Simulation summary

| compound | symmetry | system | method | remark | result |
|---|---|---|---|---|---|
| Si(100)-(2×1) with one NH₂ and one H coadsorbed on each dimer in a non-alternating arrangement along the row | - | surface Si atom (bonded to H and 2 Si, and to F of the adsorbate; 1.6 Å below the adsorbate-free surface's top heavy atom) beside reacted SF6 (split into F4S (with no bond to the surface) and 2 × F (on Si)), coverage 0.85 per nm² | HSE06 ΔSCF on r2SCAN+rVV10 geometries | its lab check passed, but had no case like this; other products may be lower | binding energy Eb of the silicon 2p3/2 level with respect to the vacuum level of the surface without adsorbates (calibrated to one measured line) 104.79 eV; Si 2p3/2 relative binding energy (substrate line set to zero) 1.44 eV |
| polar orthorhombic (Pca21) HfO2 with Y on 6.25% of the cation sites and Nb on 6.25% of the cation sites | - | clamped to the polar phase's (001) plane at 0% biaxial strain, in its own lowest orientation, one quasi-random Hf28Y2Nb2O64 cell | DFT-PBEsol | not checked against measurements | ΔE relative to the polar Pca2_1 film 0.0 meV per formula unit |
| Pca2₁ HfO₂ with 3.12% La on cation sites and 1.56% H on anion sites | - | stress-free, one quasi-random Hf31LaO63H cell, single domain, axis 1 the long one and 3 along the polarization as counted from fluorite | DFT (r2SCAN) | not checked against measurements | stiffness coefficient C44 95 GPa; stiffness coefficient C55 89 GPa; stiffness coefficient C66 129 GPa |
| tetragonal titanium monoaluminide (TiAl) | P4/mmm | cleavage along the (100) plane, L10 structure, cut between atomic planes 1.99 Å apart, with Ti and Al outermost on both sides | RPBE on rescaled r2SCAN geometries | not checked against measurements; may be of another magnetic state | relaxed cleavage energy (sum over both faces, 1×1 cell) 3.03 J m⁻²; unrelaxed work of separation (both surfaces combined) 3.05 J m⁻²; rigid-block cohesive strength estimated at the separation of maximum traction in r2SCAN 19.8 GPa |
| HfZrO4 | Pc | C on O's site next to W on Hf's site, polar orthorhombic phase, Hf and Zr in alternate (001) planes, charge -1, spin 1/2, on the O site with 1 Hf and 2 Zr at a mean 2.11 Å, about C1 symmetry, nucleus: O with 1 W at 2.02 Å, 1 Zr at 2.15 Å and 1 Hf at 2.16 Å, 2.02 Å from the atom with the most spin | hybrid DFT (HSE06) | - | principal component of A(¹⁷O) with the smallest absolute value 5.54 MHz; ¹⁷O A-tensor eigenvalue of intermediate magnitude 7.00 MHz; ¹⁷O principal hyperfine coupling constant (largest in magnitude) -8.79 MHz; core-polarization contribution to the ¹⁷O isotropic hyperfine coupling constant 2.59 MHz |
| aqueous [Ti(H₂PO₄)₂(OH)₃(H₂O)]⁻ ion | - | octahedral, singlet, ligand bound by 2 phosphoryl O, protonated at phosphoryl O ×4; ligand, in any protonation state: phosphate | B3LYP-D4/C-PCM with no outer waters | - | oxygen–hydrogen bond length for the most positive hydrogen 0.972 Å; zero-point energy 368.1 kJ/mol; co-ordination number of the titanium centre 6 |
| reactant complex of the gas-phase protolysis Pt(MeCp)(CH3)(OH)2 + H2O → Pt(MeCp)(OH)3 + CH4 | - | singlet | ωB97X-D3(BJ) | - | H-C bond distance (bond that forms during the reaction) 4.13 Å; Mayer bond index of the H-C bond that the reaction creates 0.00 |
| a-In-Ga-O (cation ratio In:Ga = 1:5) | - | O atom (bonded to 1 In and 2 Ga; 2.77 Å from the defect) at interstitial H (charge -1; as H on metal; nearest metals Ga at 1.6 Å, Ga at 2.9 Å, In at 3.4 Å, In at 3.4 Å and Ga at 3.5 Å) | DFT (r2SCAN) | not checked against measurements; a learned potential made the glass; usually not the lowest form at this charge; without the cell's charged background, about 0.2 eV higher per unit of positive charge; with the core hole its sign may differ | ΔEB(O 1s, initial state) with respect to the pristine-film O average -0.34 eV; initial-state contribution to the O 1s binding energy shift, referenced to the same atom with no defect present -0.02 eV |
| a free-standing (001) film of 6 cation layers cut from polar orthorhombic (Pca21) Hf0.5Zr0.5O2 | - | polar axis c, Hf and Zr in alternate planes, 1×2 cell, with 2 × (OH⁻ added on the positive face and H⁺ added on the negative face), doped with 2 In for Hf and 1 O vacancy per 53 Å² cell, dopants in the outermost cation layer at the polarization's negative face | r2SCAN+rVV10 | not checked against measurements; includes a lasting rearrangement of the host; sensitive to the arrangement of H; the k-mesh can miss a band edge | ionization potential of the positively poled surface 6.60 eV; IP on the negative side of the polarization 5.68 eV; electron affinity χ of the positively poled surface 3.50 eV; electron affinity of the negative polar surface 2.58 eV; computed energy band gap (counting any surface states) 3.10 eV |
| 1T-TiS₂ monolayer, free-standing, with adjacent upper-face and lower-face S vacancies at minimum separation and one Sr atom | - | - | rev-vdW-DF2 on r2SCAN+rVV10 geometries | the same calculation in r2SCAN+rVV10 missed its lab check; includes a lasting relaxation of the sheet; the empty opening is metastable | binding energy at the most stable site, relative to the free atom (positive = bound) 4.34 eV; transition-state energy for penetration relative to the free atom -2.59 eV; most favourable site energy, adatom on the perfect sheet taken as zero 0.17 eV; saddle-point energy for permeation through the sheet, relative to an adatom on the pristine sheet 1.92 eV |
| monoclinic gallium sesquioxide | - | nearest-neighbor Gaᵢ–Zn_Ga pair, in its lowest form at each charge | DFT (r2SCAN) | not checked against measurements | trace of the relaxation volume tensor for q = +2, EF at the VBM 15.0 Å^3; V_rel (q = +2, EF = CBM) 29.5 Å^3; dE_f/dε_∥ ((001) biaxial strain, tension positive, charge state +2, EF = E_VBM) -179 meV/%; rate of change of formation energy with axial tensile strain, stress applied along [100] only, charge +2, electron chemical potential at the valence band maximum -103 meV/% |
| H2 adsorbed on Si-terminated PtSi(011) (axes b < a < c) precovered with 12.7 Pt per nm² | - | 1.58 nm² cell | rev-vdW-DF2 | this method missed its lab check on clean surfaces; the surface itself rearranges; the layer rearranges into a lower form than its reference; it may split as it lands; an adsorbed state may be short-lived; the layer is metastable; it binds differently on the clean surface | adsorption energy relative to that on the clean surface (positive = destabilized) -0.12 eV |